First-principles data

bare (110) face of tungsten, reaction HfCp(NMe2)3 → Hf(C5H5)(NMe2)2* + NMe2* (HfCp(NMe2)3 = (cyclopentadienyl)tris(dimethylamido)hafnium) at a full inhibitor layer of (dimethylamino)dimethyl(octyl)silane (bound by SiMe2(nOct)(NMe2) → SiC11H26N* + CH3*; 1.3 per nm²), slab cell with a surface area of 1.48 nm²; r2SCAN+rVV10 (remark: an unconfirmed saddle; the inhibitors move aside, over an unknown barrier); q_B(reacting W, TS) from Bader charge analysis 0.37 e; q_B(reacting Hf, TS) from Bader charge analysis 2.26 e; q_B(reacting N, TS) from Bader charge analysis -1.19 e